Computed values

Compound	Space group	System	Method	DOS within ~0.4 eV of EF [states/eV per atom]	ΔE vs. the undeformed cell [meV atom⁻¹]	Average of the two in-plane principal stresses (tension taken as positive) [GPa]
NbPt3	P21/m	-3.6% biaxial strain in the (010) plane	r2SCAN	0.484	62.94	-17.15